According to DFT (PBE), CaZnW₂O₈ (P2, monoclinic) has an electron band mass of 2.92 m_e.
According to DFT (PBE), ordered Hf₀.₅Zr₀.₅O₂ (I4₁/a, tetragonal) (+2% biaxial strain parallel to (001)) (remark: doubtful) has a hole eff. mass (directional harmonic avg.) of 1.466 m_e.